Calculated properties

As5Co3La3Ni3P [P2], dopants far apart by HSE06 => density of states within about 0.4 eV of the Fermi level 0.358 states/eV per atom
BaIrIn4 [Pmma] by PBEsol => calculated band gap 0.0 eV
As6Ga5In2Sb [R3m], O_{i}^0, 42-atom supercell, referenced to the pure elements by PBEsol (remark: doubtful: it relaxed to a cell whose proportions differ from the given one's by over 8%) => formation energy -1.0 eV
AsLa2Te [R-3m], V_{As}^0, periodic cell with 28 atoms by r²SCAN => mean outward shift of the defect site's first shell of neighbours 0.080 Å, largest shift of a host atom 0.081 Å
CoLaN3 [C2/m] by r²SCAN => lattice constant a 10.71 Å, lattice constant b 4.045 Å, lattice constant c 7.447 Å, β of the conventional cell 103.1 °
CsGaHg2Te4 [I222], (001)-oriented surface, slab thickness = 9.4 Å by PBEsol+D3 (remark: doubtful: it includes the strain energy of another functional's geometry) => surface energy 0.3 J/m2
hexagonal close-packed Ru, Lu_{Ru}, 1 of 36 replaced by PBEsol => substitution energy 0.9 eV
Au2LaZn2 [I4/mmm], (100)-oriented surface, slab thickness = 6.1 Å by HSE06 => work function 3.5 eV
AlAs2GaIn6N6 [Cm] by HSE06 (remark: doubtful: it includes the strain energy of another functional's geometry) => formation energy -0.1 eV/atom
GaNb4Sb2 [I4/mcm], (101)-oriented surface, slab thickness = 6.7 Å by r²SCAN => mean distance to the nearest neighbour 2.677 Å, distance between the film's outermost nuclei 5.622 Å, shortest distance between two atoms 2.605 Å
Au2S4SnSr [I222], (100)-oriented surface, slab thickness = 12.9 Å by vdW-DF2 => ionization potential 6.0 eV
BaCu2Sr3 [C2/m], (110)-oriented surface, slab thickness = 8.3 Å by r²SCAN => density of states within about 0.2 eV of the Fermi level 0.881 states/eV per atom